GGA-PBEsol run on CdSnO3 [C2/m] finished: lattice parameter a = 11.98 Å, b = 3.257 Å, unit-cell edge length c = 7.339 Å, crystallographic density Dx = 6.759 g/cm³, mean nearest-neighbor separation = 2.058 Å, lattice angle β of the conventional cell = 106.6 deg [experiment: CdSnO3 (perovskite type, Pnma): density 7.615 g/cm³ (X-ray cell volume)]
GGA-PBEsol run on CoCu [P3m1], keeping the CoAl lattice finished: average DOS within approximately ±0.2 eV of the Fermi level = 0.681 states/eV per atom, mean Fermi velocity ⟨vF⟩ = 3.956 10⁵ m/s, spin polarisation near the Fermi level = -50.25 %, max. atomic spin moment ms = 1.731 μB, ħω_p (directional average) = 6.000 eV, in-plane Drude plasma frequency = 6.274 eV
GGA-PBE run on ScAlP2 [P3m1] finished: hole conductivity effective mass (directional harmonic mean) = 2.366 mₑ
GGA-PBEsol run on LaTaO4 [P-4m2] finished: E_form = -3.0 eV per atom
PET-OMAD-S (machine-learned potential) run on In3GaN2As2 [P-4m2] finished: E_form = 0.0 eV per atom
GFN1-xTB (tight binding) run on ordered Sn0.5Ge0.5 [F-43m] finished: isotropic shear modulus μ (Hill approximation) = 22.31 GPa, modulus of elasticity (Hill average) = 60.06 GPa, single-crystal elastic constant C11 = 86.21 GPa, single-crystal elastic constant C12 = 54.32 GPa, single-crystal elastic constant C44 = 27.94 GPa, Hill-averaged Poisson ratio = 0.346
GGA-PBEsol run on ordered Ge0.5Si0.5O2 [P-6m2] finished: calculated minimum direct band gap = 4.168 eV
EAM (force field) run on TiMo [C2/m] finished: cell volume per atom = 16 Å3/atom
GGA-PBEsol run on CaPbO2 [Pmma] finished: polycrystalline transverse sound velocity = 1.649 km/s, Debye temperature from elastic wave velocities = 219.9 K
DFT-LDA run on MnFeGe2 [P6/mmm], (0001) plane strained biaxially by +1%, remaining dimensions unchanged finished: mean nearest-neighbor separation = 2.437 Å, shortest Ge–X distance (X in the first shell) = 2.427 Å, maximum distance from Ge to its first-shell neighbors = 2.473 Å
GGA-PBEsol run on cubic TiO2 [Fm-3m] finished: average electron effective mass = 0.67 mₑ [experiment: TiO2 (anatase, I41/amd): electron mass 1 m_e (approximate)]
GGA-PBEsol run on Cd6S5Se [P3m1] finished: lowest zone-center optical phonon frequency (negative if imaginary) = 26.42 cm⁻¹